Q: What does GGA-PBEsol give for Ti2VIr2CoAl2 (I-4)?
A: The heat of formation is -0.7 eV/atom.

Q: What does LAK give for B2 LaSb?
A: The heat of formation is -1.1 eV/atom.
In the lab, LaSb (NaCl type, Fm-3m) shows a formation enthalpy of -70.8 kcal/mol.

Q: What does GGA-PBEsol give for CsBe₄As₂P (C2/m, #12) (remark: doubtful: it relaxed to a cell whose proportions differ from the given one's by over 8%)?
A: The heat of formation is -0.2 eV/atom.

Task: estimate the r2SCAN+rVV10 result for MgSn₂I₆ (C2/m, #12).
Answer: heat of formation -1.0 eV/atom